Calculated properties

* K3Fe2O4 [Fdd2]: r2SCAN+U d_NN(Fe–O) 1.89 Å, d_NN(K–O) 2.64 Å
* SrSnVO5 [C2/c]: r2SCAN+U d_NN(V–O) 1.78 Å, d_NN(Sn–O) 1.98 Å, d_NN(Sr–O) 2.42 Å
* TiVO4 [C2221]: r2SCAN+U d_NN(V–O) 1.85 Å, d_NN(Ti–O) 1.87 Å
* ZrMo2 [P63/mmc]: r²SCAN NN Mo–Mo separation 2.67 Å, d_NN(Zr–Mo) 3.08 Å
* PdCu6Au [P4/mmm]: r²SCAN NN Cu–Cu separation 2.59 Å, d_NN(Pd–Cu) 2.59 Å, d_NN(Cu–Au) 2.62 Å
* Rh2SbAs [Pmn21]: r²SCAN d_NN(Rh–As) 2.46 Å, d_NN(Rh–Sb) 2.59 Å
* Hg3USe2F6 [C2/m]: r2SCAN+rVV10 d_NN(U–F) 2.08 Å, d_NN(Hg–Se) 2.49 Å
* Hf2NbRh [P4/mmm]: r²SCAN d_NN(Hf–Nb) 2.87 Å, d_NN(Hf–Rh) 2.87 Å
* Ti2Fe3 [I4/mmm]: r²SCAN NN Fe–Fe separation 2.48 Å, d_NN(Ti–Fe) 2.57 Å
* La3PdSn3Ge2 [P-62m]: r²SCAN d_NN(Pd–Sn) 2.90 Å, d_NN(Sn–Ge) 3.00 Å, d_NN(La–Pd) 3.10 Å
* C28H46Mn [P-1]: r2SCAN+rVV10 d_NN(C–H) 1.08 Å, NN C–C separation 1.42 Å, d_NN(Mn–C) 2.08 Å
* La2Ag4Al5 [Fmmm]: r²SCAN d_NN(Ag–Al) 2.61 Å, d_NN(La–Ag) 3.20 Å
* Fe2NiPtN [P4/mmm]: r²SCAN d_NN(Ni–N) 1.89 Å, d_NN(Fe–N) 1.93 Å, d_NN(Fe–Pt) 2.70 Å
* CaLaPt8Ga2 [P6/mmm]: r²SCAN d_NN(Pt–Ga) 2.51 Å, NN Pt–Pt separation 2.74 Å, d_NN(Ca–Ga) 3.17 Å, d_NN(La–Pt) 3.17 Å
* Rb2Pu2F7 [Cmmm]: r²SCAN d_NN(Pu–F) 2.41 Å, d_NN(Rb–F) 2.70 Å
* Mn3CrTe8 [R-3m]: r2SCAN+rVV10 d_NN(Mn–Te) 2.69 Å, d_NN(Cr–Te) 2.70 Å
* Co2As2O7 [P1]: r2SCAN+U d_NN(As–O) 1.67 Å, d_NN(Co–O) 2.04 Å
* La5RhSb2 [Pnma]: r2SCAN+rVV10 d_NN(La–Rh) 2.87 Å, d_NN(La–Sb) 3.29 Å
* Ru2ZnGe [Fm-3m]: r²SCAN d_NN(Ru–Ge) 2.59 Å, d_NN(Ru–Zn) 2.59 Å
* ZnPdBr6 [C2/m]: r2SCAN+rVV10 d_NN(Pd–Br) 2.48 Å, d_NN(Zn–Br) 2.59 Å
* CdZnO2 [I-42d]: r²SCAN d_NN(Zn–O) 1.97 Å, d_NN(Cd–O) 2.20 Å
* ScTiPd6 [P4/mmm]: r²SCAN NN Pd–Pd separation 2.74 Å, d_NN(Ti–Pd) 2.74 Å, d_NN(Sc–Pd) 2.78 Å
* SrLa3Ag4 [P4/mmm]: r²SCAN d_NN(La–Ag) 3.27 Å, d_NN(Sr–Ag) 3.36 Å
* SrRhCu2 [R3m]: r²SCAN d_NN(Rh–Cu) 2.47 Å, NN Cu–Cu separation 2.49 Å, d_NN(Sr–Cu) 2.88 Å